Simulation summary

Ca2Zr3O8 in C2/m, no. 12, (100) face, t_film = 15.7 Å by GGA-PBEsol => electron affinity 0.78 eV
Sc3Cu4Sn2 in P31m, Fe substituting for Cu (9-fold site), 1 in 12 by WC (remark: doubtful: it includes the strain energy of another functional's geometry) => substitution energy E_sub 1.11 eV
Mg6CdZnS8 in P4/mmm, no. 123, neutral cadmium antisite on the magnesium site (Cd_Mg) (site 1 of 3), 32 atoms per supercell, pure elements as reference by SevenNet-l3i5 (machine-learned potential) => formation enthalpy 1.94 eV
CsSn2Br5 in Fmmm, no. 69, neutral bromine vacancy (V_Br) (4-fold site), 32 atoms per supercell, pure elements as reference by r2SCAN+D3(BJ)-ATM (remark: doubtful: it includes the strain energy of another functional's geometry) => formation enthalpy 3.47 eV